First-principles data

crystal  symmetry  case  method  remark  result  experiment
SSe7Ti2V2  P3m1  -  DFT (LDA)  -  density of states within about 0.4 eV of the Fermi level 0.546 states/eV per atom; spin polarisation near the Fermi level -12.39 %; largest spin moment on one atom 0.774 μB  -
B19 WIr  Pmma  -  BLYP  -  density of states within about 0.2 eV of the Fermi level 0.679 states/eV per atom; mean Fermi velocity 5.522 10⁵ m/s  -
Ru2Y3Zn4  C2/m  (001) biaxial strain, ε = +3%  r2SCAN+D3(BJ)+SOC  -  calculated band gap 0.00 eV  -
ordered PtSe1.8Te0.2  Cm  -  rev-vdW-DF2  -  density of states within about 0.4 eV of the Fermi level 0.323 states/eV per atom  -
SrAu4Sn  F-43m  -  DFT-PBEsol  -  lattice constant a 7.934 Å; density 13.22 g/cm³; mean distance to the nearest neighbour 2.964 Å  -
hexagonal SeZn  -  -3% strain applied along the [11-20] axis  GLLB-SC  -  hole mass (harmonic mean over directions) 0.328 m_e  unstrained SeZn (zincblende, F-43m): hole mass 0.6 m_e
Cs2O6RbRh  Fm-3m  -  DFT (r2SCAN)  -  volume 19.2 Å³/atom  -
Na2AgPd3Al4  P-4m2  -  DFT (LDA)  -  density of states within about 0.2 eV of the Fermi level 0.374 states/eV per atom  -
CsI3Sn  Cmcm  -  PBEsol0  -  calculated band gap 3.04 eV  -
Ga2Pu  P6/mmm  -  DFT (r2SCAN)  -  net moment 1.87 μB/atom  -
CrNRu2Zn  P4/mmm  -  DFT (r2SCAN)  -  transverse speed of sound in a polycrystal 3.647 km/s; elastic Debye temperature 522.4 K  -
ordered Cd0.5Zn0.5S  Pna21  -  DFT-PBEsol  -  energy of formation -0.71 eV/atom  -
Al4CoCu2Ta  P4/mmm  -  DFT-PBEsol  -  density 7.273 g/cm³; mean distance to the nearest neighbour 2.593 Å; lattice constant a 4.026 Å; lattice constant c 6.688 Å; mean distance from the Cu site to its 12 nearest neighbours 2.661 Å  -
CuP4Pd3Sr2  P-4m2  (001) biaxial strain, ε = +3%  vdW-DF-C09  doubtful  density of states within about 0.2 eV of the Fermi level 0.414 states/eV per atom  -
CdBAsO5  P3121  -  HSE12s  -  calculated band gap 3.97 eV  -
MgOSc2  R-3m  -  BEEF-vdW  -  energy of formation -1.48 eV/atom  -